Computed values

AlInGa₆Sb₆As₂ (space group No. 44) was studied in RPBE (remark: doubtful: it includes the strain energy of another functional's geometry), where its energy of mixing from InGa3Sb3As and AlGa3Sb3As in the Amm2 structure equals 1.788 meV/atom.
a (100)-oriented Ni₂Cu₅ surface (space group No. 12) (4.1 Å film) was studied in r2SCAN, where its work function equals 4.48 eV.
a (112̄0)-oriented TaMoC₂ surface (space group No. 187) (7.4 Å film) was studied in r2SCAN, where its surface energy equals 3.09 J/m2.
Within PBEsol, a (112̄0)-oriented CuNbO₃ surface (space group No. 167) (10.3 Å film) is found to have an ionization energy of 5.68 eV.